DFT results

* AuCu₃Li₄ (space group P4/mmm): DFT-r2SCAN formation enthalpy -0.11 eV/atom
* RbCuS (space group I4/mmm), initial space group I4/mmm: DFT-PBEsol formation enthalpy -0.69 eV/atom
* BaSr₂SnO (space group P4/mmm): DFT-r2SCAN formation enthalpy -1.66 eV/atom
* Ga4PAsSb2 (space group P-4m2): DFT-r2SCAN formation enthalpy -0.29 eV/atom
* ordered In₀.₂₅Ga₀.₇₅As (space group Pm): DFT-r2SCAN formation enthalpy -0.41 eV/atom
* FrMnBr₃ (space group P6₃/mmc): DFT-HSE06 (remark: not the ground state) formation enthalpy -1.64 eV/atom
* CuC₂N₂S₂ (space group P-1): rVV10 formation enthalpy 0.15 eV/atom
* TaNbSb2O10 (space group Amm2): DFT-HSE06 formation enthalpy -1.97 eV/atom
* InGa₂B₂As₅ (space group R3m): DFT-r2SCAN formation enthalpy -0.03 eV/atom
* LiTiPdAl (space group F-43m): DFT-PBEsol formation enthalpy -0.59 eV/atom
* Pb₄Sn₂S₂TeSe₃ (space group C2): DFT-HSE06 formation enthalpy -0.48 eV/atom
* ordered Si₀.₇₅Ge₀.₂₅O₂ (space group P1): DFT-r2SCAN formation enthalpy -2.68 eV/atom
* ScGaO₃ (space group C2/m): DFT-PBEsol formation enthalpy -2.52 eV/atom
* W₂Ti₂CuAl₃ (space group P4mm): DFT-HSE06 formation enthalpy 0.01 eV/atom
* In₃Al₃P₅N (space group P3m1): PET-MAD-S 1.6 (machine-learned potential) formation enthalpy -0.49 eV/atom
* NaLiHfF₆ (space group P312): DFT-r2SCAN formation enthalpy -3.67 eV/atom